Formula & Symmetry & System & Method & Remark & Result & experiment \\
\hline
beryllium phosphide & P4$_{2}$/nmc, #137 & - & r²SCAN & - & vibrational free energy at 50 K 70 meV atom⁻¹; vibrational free energy at 100 K 69 meV atom⁻¹; vibrational free energy at 200 K 63 meV atom⁻¹; vibrational free energy at 298 K 50 meV atom⁻¹; vibrational free energy at 600 K -26 meV atom⁻¹; vibrational free energy at 1000 K -181 meV atom⁻¹ & - \\
KMgP & P4/nmm & at 300 K & r²SCAN & - & median group velocity v$_{g}$ of the heat carriers in the most thermally resistive direction 1.7 km s⁻¹; median τ$_{ph}$ (heat carriers, lowest-κ direction) 9.1 ps & - \\
magnesium molybdenum oxide (Mg$_{3}$MoO$_{6}$) & R3, #146 & hole transport & r2SCAN+SOC & - & largest ratio of power factor to scattering time at 300 K 17 ×10¹⁰ W/(m K² s); largest ratio of power factor to scattering time at 600 K 27 ×10¹⁰ W/(m K² s); largest ratio of power factor to scattering time at 900 K 26 ×10¹⁰ W/(m K² s) & - \\
SnGeTe$_{2}$ & Pnma, #62 & - & r2SCAN and r2SCAN+rVV10 & has imaginary modes & electronic part of the relative permittivity (ε$_{el}$) 14.9; optical index n 3.86; Δn 0.608; below-bandgap Fresnel reflectance 0.347; α$_{el}$ 26.4 Å³ per formula unit; highest polar longitudinal optical phonon frequency 183 1/cm & - \\
scandium telluride (Sc$_{8}$Te$_{3}$) & C2/m, #12 & - & r²SCAN & - & minimum scandium–tellurium bond distance d$_{min}$ 2.91 angstrom; NN Sc–Sc separation 3.00 angstrom & - \\
double perovskite LiSr$_{2}$ReO$_{6}$ & I4/m, #87 & - & r²SCAN & - & vibrational free energy at 50 K 61 meV atom⁻¹; vibrational free energy at 100 K 59 meV atom⁻¹; vibrational free energy at 200 K 47 meV atom⁻¹; vibrational free energy at 298 K 27 meV atom⁻¹; vibrational free energy at 600 K -71 meV atom⁻¹; vibrational free energy at 1000 K -256 meV atom⁻¹ & - \\
praseodymium zirconate pyrochlore & - & 300 K & r²SCAN & - & lattice thermal conductivity 1.9 W/m-K; phonon thermal conductivity of the isotopically pure crystal 1.9 W/m-K; lattice contribution to the thermal conductivity with 100 nm grains 1.5 W/m-K; lattice component of thermal diffusivity 0.79 mm²/s; ρc_v 2.35 MJ/(m³ K); anharmonic phonon linewidth as a percentage of phonon frequency (weighted by heat capacity) 6.9 & thermal conductivity = 1.5 W/(m K) \\
Hg2CdTe2Se & Cmc21 & electrons & HSE06+SOC & - & largest ratio of power factor to scattering time at 300 K 0.63 ×10¹⁰ W/(m K² s); largest ratio of power factor to scattering time at 600 K 1.9 ×10¹⁰ W/(m K² s); largest ratio of power factor to scattering time at 900 K 3.7 ×10¹⁰ W/(m K² s) & - \\
Sc-Nb-Pt-Sn compound ScNbPt$_{2}$Sn$_{2}$ & Pmn2$_{1}$, #31 & n-type conduction & r2SCAN+SOC & The undoped crystal's own electrons and holes change the coefficient by 10 μV/K or more up to 10¹⁸ per cm³ at 600 K and up to 10¹⁹ at 900 K, and the second set's often at heavier doping and lower temperature too. Those values hang on the gap, and on giving electrons and holes the same relaxation time. HSE06 gives these bands a gap of 0.88 eV & thermopower at 600 K for a doping level of 1e+18 cm⁻³ -428 μV K⁻¹; thermopower at 600 K for a doping level of 1e+19 cm⁻³ -433 μV K⁻¹; thermopower at 600 K for a doping level of 1e+20 cm⁻³ -245 μV K⁻¹; thermopower at 600 K for a doping level of 1e+21 cm⁻³ -95 μV K⁻¹ & - \\
cubic perovskite potassium magnesium hydride & - & 300 K & r²SCAN & - & lattice thermal conductivity 13 W/m-K; phonon thermal conductivity of the isotopically pure crystal 15 W/m-K; lattice contribution to the thermal conductivity with 100 nm grains 7.9 W/m-K; lattice component of thermal diffusivity 7.3 mm²/s; ρc_v 1.83 MJ/(m³ K); anharmonic phonon linewidth as a percentage of phonon frequency (weighted by heat capacity) 2.3 & - \\
InAsS3 & Pnma & at 300 K & r2SCAN+rVV10 & - & b-direction phonon thermal conductivity k$_{ph}$ 3.3 W/m-K & - \\
La$_{2}$MnCuAs$_{2}$O$_{2}$ & P-4m2, #115 & 300 K & r²SCAN & metallic, and in good metals electrons carry most of the heat; the lattice part leaves out scattering by electrons, so may be too high & lattice thermal conductivity 6.1 W/m-K; phonon thermal conductivity of the isotopically pure crystal 6.1 W/m-K; lattice contribution to the thermal conductivity with 100 nm grains 4.2 W/m-K; lattice component of thermal diffusivity 3.0 mm²/s; ρc_v 2.02 MJ/(m³ K); anharmonic phonon linewidth as a percentage of phonon frequency (weighted by heat capacity) 1.9 & - \\
manganese iron niobium oxide (Mn$_{2}$FeNbO$_{6}$) & R3, #146 & 300 K & r2SCAN+U & - & cubic-to-harmonic force ratio in percent at classical thermal displacements 16; percent of heat-carrying phonon scattering due to four-phonon processes 6; Wigner coherence term as a percentage of total κ$_{L}$ 10 & - \\
In2SiF6 & Fmmm & - & r2SCAN+rVV10 & - & heat capacity per unit mass at constant volume and 298 K 0.486 kJ/(kg K) & - \\
moissanite-6H (silicon carbide) & - & - & r²SCAN & - & highest thickness-shear piezoelectric coupling K² 0.0 %; highest transverse thin-film piezoelectric coefficient e$_{31}$,f 0.01 C m⁻²; energy harvesting figure of merit in the optimum orientation 0 GPa & - \\
LiEu2(CN2)Br3 & Fd-3m & - & r2SCAN and HSE06 & - & electronic part of the relative permittivity (ε$_{el}$) 3.69; ionic dielectric constant ε$_{ion}$ 8.51; optical index n 1.92; Δn 0.000; below-bandgap Fresnel reflectance 0.099; α$_{el}$ 21.5 Å³ per formula unit & - \\
hexagonal potassium silicofluoride & - & - & r²SCAN & - & highest polar longitudinal optical phonon frequency 802 1/cm & - \\
SrSbO$_{2}$Cl & Cmcm, #63 & 600 K & r²SCAN & - & cubic-to-harmonic force ratio in percent at classical thermal displacements 22; percent of heat-carrying phonon scattering due to four-phonon processes 15; Wigner coherence term as a percentage of total κ$_{L}$ 11 & - \\
chromium carbodiimide & R-3c, #167 & - & r²SCAN & - & thermal expansion coefficient along the a axis at 300 K 8.2 ppm/K; linear thermal expansion coefficient α$_{b}$ at 300 K 8.2 ppm/K; coefficient of thermal expansion (CTE) in the c direction at 300 K -2.4 ppm/K & - \\
CaV(AsO$_{4}$)$_{2}$ & C2/m, #12 & - & r2SCAN+U & has imaginary modes & most imaginary phonon frequency -58 1/cm; maximum phonon wavenumber 952 1/cm; highest zone-center longitudinal optical phonon frequency 951 1/cm & - \\
silver hexafluorophosphate & R-3, #148 & - & r²SCAN & - & maximum phonon wavenumber 912 1/cm; highest zone-center longitudinal optical phonon frequency 911 1/cm & - \\
Y-Zn-Sn compound YZnSn$_{2}$ & P4/nmm, #129 & - & r²SCAN & - & vibrational free energy at 50 K 20 meV atom⁻¹; vibrational free energy at 100 K 13 meV atom⁻¹; vibrational free energy at 200 K -15 meV atom⁻¹; vibrational free energy at 298 K -54 meV atom⁻¹; vibrational free energy at 600 K -220 meV atom⁻¹; vibrational free energy at 1000 K -499 meV atom⁻¹ & - \\
antifluorite lithia & - & hole transport & HSE06+SOC & - & thermopower at 600 K for a doping level of 1e+18 cm⁻³ 818 μV K⁻¹; thermopower at 600 K for a doping level of 1e+19 cm⁻³ 620 μV K⁻¹; thermopower at 600 K for a doping level of 1e+20 cm⁻³ 422 μV K⁻¹; thermopower at 600 K for a doping level of 1e+21 cm⁻³ 230 μV K⁻¹ & - \\
ordered Ga$_{0.75}$Al$_{0.25}$P & I-42m, #121 & - & r²SCAN & - & single-crystal elastic constant C11 141 GPa; single-crystal elastic constant C12 62.7 GPa; single-crystal elastic constant C13 62.7 GPa; single-crystal elastic constant C33 141 GPa; single-crystal elastic constant C44 71.2 GPa; single-crystal elastic constant C66 71.2 GPa & - \\